Calculated properties

Ca2Ir4InGe3 (space group P-4m2), -3.6% [001] uniaxial strain by rev-vdW-DF2 => density of states within about 0.2 eV of the Fermi level 0.450 states/eV per atom
Pd7Cd (space group Fm-3m) by GFN1-xTB (tight binding) => longitudinal speed of sound in a polycrystal 3.608 km/s, transverse speed of sound in a polycrystal 1.206 km/s, elastic Debye temperature 162.4 K